the reaction HfH(cyclo[CCHCHCHCH])(NH)Cl* → HfH(NH)Cl* + cyclo[CCHCHCHCH]* on Hf/N-terminated HfN(100) was studied in rev-vdW-DF2 (remark: the saddle has no imaginary mode on a rigid slab; an earlier saddle may be higher), where its transition-state Hf–C bond length for the bond being broken equals 3.21 Å, its Bader charge on the adsorbate in the transition state (net) equals -1.75 e and its ZPE(TS) − ZPE(reactant state) equals -0.03 eV.